Calculated properties

CuAuZn2Ge2 (#160), -3% [0001] uniaxial strain / PET-OMat-S (machine-learned potential) / average volume per atom: 17.7 Å³ per atom